Simulation summary

Calculations on Y₃Te₂S₂ in C2/m, #12 with PET-OMat-S (machine-learned potential) yield a bulk elastic modulus of 50 GPa.

Calculations on the (100) facet of Ru₅V₃ in Pbam, #55 (13.0 Å thin film) with vdW-DF-C09 (remark: doubtful: it includes the strain energy of another functional's geometry) yield a surface energy σ of 3.64 J/m².